| Crystal | Space group | Functional | Remark | Result |
|---|---|---|---|---|
| tetragonal In4TiSc3 | I4/mmm | PBEsol | - | elastic stiffness coefficient c13 61.01 GPa; elastic stiffness coefficient c33 125.7 GPa; elastic stiffness coefficient c44 68.58 GPa; Poisson's ratio (Voigt–Reuss–Hill average) 0.241; vL (polycrystal) 4.780 km/s; S-wave velocity of the polycrystalline material 2.794 km/s |
| tetragonal NiPtIr2 | I-4m2 | PBEsol | - | elastic stiffness coefficient c13 239.4 GPa; elastic stiffness coefficient c33 504.9 GPa; elastic stiffness coefficient c44 186.1 GPa; Poisson's ratio (Voigt–Reuss–Hill average) 0.294; vL (polycrystal) 5.200 km/s; S-wave velocity of the polycrystalline material 2.807 km/s |
| rhombohedral RbBrCl2 | R-3m | vdW-DF2 | - | elastic stiffness coefficient c13 6.72 GPa; elastic stiffness coefficient c33 43.75 GPa; elastic stiffness coefficient c44 5.25 GPa; Poisson's ratio (Voigt–Reuss–Hill average) 0.329; vL (polycrystal) 2.800 km/s; S-wave velocity of the polycrystalline material 1.415 km/s |
| CsKRb2Mg4P4 | I4mm | PBEsol | - | elastic stiffness coefficient c13 15.33 GPa; elastic stiffness coefficient c33 30.89 GPa; elastic stiffness coefficient c44 14.11 GPa; Poisson's ratio (Voigt–Reuss–Hill average) 0.209; vL (polycrystal) 4.196 km/s; S-wave velocity of the polycrystalline material 2.545 km/s |
| rhombohedral LuCaSeS | R3m | HSE06 | - | elastic stiffness coefficient c13 50.05 GPa; elastic stiffness coefficient c33 121.4 GPa; elastic stiffness coefficient c44 62.69 GPa; Poisson's ratio (Voigt–Reuss–Hill average) 0.229; vL (polycrystal) 4.794 km/s; S-wave velocity of the polycrystalline material 2.844 km/s |
| trigonal KSbS2 | P-3m1 | PBEsol | - | elastic stiffness coefficient c13 24.41 GPa; elastic stiffness coefficient c33 77.01 GPa; elastic stiffness coefficient c44 21.81 GPa; Poisson's ratio (Voigt–Reuss–Hill average) 0.272; vL (polycrystal) 4.507 km/s; S-wave velocity of the polycrystalline material 2.522 km/s |
| SrAgO2 | P4/mmm | PBEsol | - | elastic stiffness coefficient c13 29.97 GPa; elastic stiffness coefficient c33 139.0 GPa; elastic stiffness coefficient c44 28.30 GPa; Poisson's ratio (Voigt–Reuss–Hill average) 0.285; vL (polycrystal) 5.233 km/s; S-wave velocity of the polycrystalline material 2.869 km/s |
| trigonal TiSi3C4 | P3m1 | PBEsol | - | elastic stiffness coefficient c13 83.87 GPa; elastic stiffness coefficient c33 450.2 GPa; elastic stiffness coefficient c44 38.33 GPa; Poisson's ratio (Voigt–Reuss–Hill average) 0.306; vL (polycrystal) 9.767 km/s; S-wave velocity of the polycrystalline material 5.165 km/s |
| trigonal CaBa2Se3 | P-3m1 | PBEsol | - | elastic stiffness coefficient c13 31.93 GPa; elastic stiffness coefficient c33 69.79 GPa; elastic stiffness coefficient c44 34.02 GPa; Poisson's ratio (Voigt–Reuss–Hill average) 0.261; vL (polycrystal) 3.988 km/s; S-wave velocity of the polycrystalline material 2.269 km/s |
| rhombohedral YTlTe2 | R3m | vdW-DF3-opt1 | - | elastic stiffness coefficient c13 25.32 GPa; elastic stiffness coefficient c33 65.66 GPa; elastic stiffness coefficient c44 21.73 GPa; Poisson's ratio (Voigt–Reuss–Hill average) 0.278; vL (polycrystal) 2.986 km/s; S-wave velocity of the polycrystalline material 1.657 km/s |
| rhombohedral InCuCaBa | R3m | PBEsol | - | elastic stiffness coefficient c13 13.24 GPa; elastic stiffness coefficient c33 14.48 GPa; elastic stiffness coefficient c44 8.78 GPa; directionally averaged bare plasma frequency 2.905 eV; in-plane Drude plasma frequency 3.088 eV; unscreened plasma frequency along c 2.500 eV |
| trigonal ZrHfY | P3m1 | PBEsol | - | elastic stiffness coefficient c13 37.15 GPa; elastic stiffness coefficient c33 140.2 GPa; elastic stiffness coefficient c44 25.86 GPa; directionally averaged bare plasma frequency 4.339 eV; in-plane Drude plasma frequency 4.346 eV; unscreened plasma frequency along c 4.326 eV |
| tetragonal ZnTiZr | I4mm | PBEsol | - | elastic stiffness coefficient c13 102.5 GPa; elastic stiffness coefficient c33 130.0 GPa; elastic stiffness coefficient c44 81.33 GPa; directionally averaged bare plasma frequency 4.006 eV; in-plane Drude plasma frequency 4.243 eV; unscreened plasma frequency along c 3.486 eV |
| hexagonal PdLaSi | P-6m2 | PBEsol | - | elastic stiffness coefficient c13 78.13 GPa; elastic stiffness coefficient c33 101.0 GPa; elastic stiffness coefficient c44 21.71 GPa; directionally averaged bare plasma frequency 4.243 eV; in-plane Drude plasma frequency 4.857 eV; unscreened plasma frequency along c 2.613 eV |
| hexagonal YHCl2 | P63/mmc | r2SCAN+D3(BJ) | - | elastic stiffness coefficient c13 6.91 GPa; elastic stiffness coefficient c33 27.78 GPa; elastic stiffness coefficient c44 6.88 GPa; Poisson's ratio (Voigt–Reuss–Hill average) 0.237 |
| tetragonal InAuAg2 | P4/mmm | PBEsol | - | elastic stiffness coefficient c13 98.41 GPa; elastic stiffness coefficient c33 135.7 GPa; elastic stiffness coefficient c44 35.47 GPa; directionally averaged bare plasma frequency 8.367 eV; in-plane Drude plasma frequency 8.608 eV; unscreened plasma frequency along c 7.861 eV |
| tetragonal Cr5S4 | I4/m | PBEsol | not the ground state | elastic stiffness coefficient c13 90.53 GPa; elastic stiffness coefficient c33 220.1 GPa; elastic stiffness coefficient c44 111.1 GPa; maximum site-projected spin moment 0.477 Bohr magnetons; Poisson's ratio (Voigt–Reuss–Hill average) 0.223; vL (polycrystal) 6.683 km/s |
| trigonal TiTa4CN4 | P3m1 | PBEsol | - | elastic stiffness coefficient c13 131.4 GPa; elastic stiffness coefficient c33 811.2 GPa; elastic stiffness coefficient c44 155.2 GPa; maximum site-projected spin moment 0.349 Bohr magnetons; Poisson's ratio (Voigt–Reuss–Hill average) 0.244; vL (polycrystal) 6.731 km/s |
| tetragonal ordered Ba0.5Sr0.5Ga | P4/mmm | PBEsol | - | elastic stiffness coefficient c13 23.41 GPa; elastic stiffness coefficient c33 49.02 GPa; elastic stiffness coefficient c44 25.76 GPa; directionally averaged bare plasma frequency 4.417 eV; in-plane Drude plasma frequency 4.819 eV; unscreened plasma frequency along c 3.479 eV |
| HfIr2In | I4/mmm | PBEsol | - | elastic stiffness coefficient c13 176.2 GPa; elastic stiffness coefficient c33 346.6 GPa; elastic stiffness coefficient c44 117.9 GPa; directionally averaged bare plasma frequency 5.312 eV; in-plane Drude plasma frequency 2.455 eV; unscreened plasma frequency along c 8.521 eV |
| trigonal IrLiSe2 | P-3m1 | PBEsol | - | elastic stiffness coefficient c13 36.99 GPa; elastic stiffness coefficient c33 67.82 GPa; elastic stiffness coefficient c44 33.46 GPa; Poisson's ratio (Voigt–Reuss–Hill average) 0.248; vL (polycrystal) 3.816 km/s; S-wave velocity of the polycrystalline material 2.209 km/s |
| trigonal Al2InAs2Sb | P3m1 | PBEsol+D3(BJ) | - | elastic stiffness coefficient c13 37.10 GPa; elastic stiffness coefficient c33 121.3 GPa; elastic stiffness coefficient c44 26.53 GPa; Poisson's ratio (Voigt–Reuss–Hill average) 0.293; empirical-model Hv 4.663 GPa; vL (polycrystal) 4.728 km/s |
| Be4ZnSe5 | R3m | PBEsol | - | elastic stiffness coefficient c13 37.16 GPa; elastic stiffness coefficient c33 161.0 GPa; elastic stiffness coefficient c44 40.29 GPa; Poisson's ratio (Voigt–Reuss–Hill average) 0.249; vL (polycrystal) 5.457 km/s; S-wave velocity of the polycrystalline material 3.157 km/s |
| tetragonal K2RbCsOI2 | I4mm | LDA | - | elastic stiffness coefficient c13 6.97 GPa; elastic stiffness coefficient c33 32.73 GPa; elastic stiffness coefficient c44 1.48 GPa; Poisson's ratio (Voigt–Reuss–Hill average) 0.345 |